Simulation summary

- 2H-WSe2 [P63/mmc], interstitial Ag: r2SCAN+rVV10 nearest-neighbour Ag–Se distance, charge state +1 2.63 Å, nearest-neighbour Ag–Se distance, charge state 0 2.63 Å